Computed values

Crystal  Symmetry  Functional  Result
SnRbCsTeS2  C2/m  r²SCAN+rVV10  E above hull 1 meV atom⁻¹; E_coh 3.34 eV per atom; ρ 3.95 g/cm³; energy of formation including the spin-orbit interaction -1.047 eV per atom
CuHfAs2  P4/nmm  r²SCAN  nearest-neighbour bond length d(Cu–As) 2.52 Å; NN As–As separation 2.66 Å; nearest-neighbour bond length d(Hf–As) 2.79 Å